rhombohedral MnPbNa$_2$Cl$_6$ (R3), neutral Cl self-interstitial (Cl$_\text{i}$), 30 atoms/cell by HSE06 => computed widest band gap in the vicinity of the Fermi level 2.095 eV, computed HOMO-LUMO energy gap ΔE$_{HL}$ 1.387 eV, total spin magnetic moment of the cell 14 μB, maximum local spin moment 4.607 μB
hexagonal ScCsS$_2$ (P6$_3$/mmc), In-on-Sc substitution (In$_\text{Sc}$), 1/8 substitution by HSE06 => computed widest band gap in the vicinity of the Fermi level 2.377 eV, computed HOMO-LUMO energy gap ΔE$_{HL}$ 2.377 eV
orthorhombic Cd$_3$Se$_2$Te (Fdd2), P-on-Se substitution (P$_\text{Se}$) (site 2 of 3), 1/8 substitution by r2SCAN => computed widest band gap in the vicinity of the Fermi level 0.926 eV, computed HOMO-LUMO energy gap ΔE$_{HL}$ 0.000 eV
monoclinic SnGa$_2$MgN$_4$ (Pm), neutral antisite Mg on the Sn sublattice (Mg$_\text{Sn}$), 32 atoms/cell by DD-RSH-CAM (remark: doubtful) => computed widest band gap in the vicinity of the Fermi level 0.921 eV
tetragonal Cs$_2$SbOF$_5$ (I4mm), neutral F monovacancy (V$_\text{F}$) (3-fold site), 36 atoms/cell by LDA => computed widest band gap in the vicinity of the Fermi level 1.432 eV, computed HOMO-LUMO energy gap ΔE$_{HL}$ 0.761 eV
α-V$_2$O$_5$, P-on-O substitution (P$_\text{O}$) (2-fold site), 5% P-doped by PBEsol (remark: doubtful) => computed widest band gap in the vicinity of the Fermi level 0.419 eV; vs measured: undoped V2O5 (Pmmn): band gap 2.34 eV
Ga2SSe2 (Cm), neutral Se vacancy (3-fold site), 30-atom cell by DD-r2SCANH => computed widest band gap in the vicinity of the Fermi level 1.009 eV, computed HOMO-LUMO energy gap ΔE$_{HL}$ 1.009 eV
monoclinic InNaK$_2$As$_2$ (C2/c), neutral antisite In on the K sublattice (In$_\text{K}$), 24 atoms/cell by HSEsol => computed widest band gap in the vicinity of the Fermi level 1.320 eV, computed HOMO-LUMO energy gap ΔE$_{HL}$ 1.320 eV
orthorhombic Zn$_4$SSe$_3$ (Amm2), Te-on-S substitution (Te$_\text{S}$), 16.7% Te-doped by HSE06 => computed widest band gap in the vicinity of the Fermi level 2.427 eV, computed HOMO-LUMO energy gap ΔE$_{HL}$ 2.427 eV
Ge₆SSeTe₄ (Pm), neutral Se interstitial, 24-atom supercell by HSE06 => computed widest band gap in the vicinity of the Fermi level 0.204 eV, computed HOMO-LUMO energy gap ΔE$_{HL}$ 0.204 eV
zinc-blende GaSb (F$\bar{4}$3m), Ag-on-Ga substitution (Ag$_\text{Ga}$), 6.25% Ag-doped by r2SCAN => computed widest band gap in the vicinity of the Fermi level 0.277 eV, computed HOMO-LUMO energy gap ΔE$_{HL}$ 0.000 eV; vs measured: undoped GaSb (F-43m): band gap 0.67 eV (298 K)
Zn2Si2As3Sb (C2), Ge substituting for Sb, 1 in 4 by r2SCAN => computed widest band gap in the vicinity of the Fermi level 0.973 eV, computed HOMO-LUMO energy gap ΔE$_{HL}$ 0.000 eV
Ca6S5 (C2/m), neutral S vacancy (site 2 of 3), 33-atom cell by HSE06 => computed widest band gap in the vicinity of the Fermi level 1.991 eV, computed HOMO-LUMO energy gap ΔE$_{HL}$ 0.736 eV
rhombohedral GaMn$_2$InO$_6$ (R3) by HSE06 (remark: doubtful) => computed widest band gap in the vicinity of the Fermi level 1.436 eV
BaCa3Se4 (P63/mmc), neutral Ca interstitial, 48-atom cell by HSE06 (remark: doubtful: the moment doesn't fit the electron count, so bands are partly filled on this k-mesh) => computed widest band gap in the vicinity of the Fermi level 1.550 eV, computed HOMO-LUMO energy gap ΔE$_{HL}$ 0.000 eV, total spin magnetic moment of the cell 1.5 μB, maximum local spin moment 0.078 μB
FrMnO6At (P312) by PBE0 (remark: not the ground state; doubtful) => computed widest band gap in the vicinity of the Fermi level 2.746 eV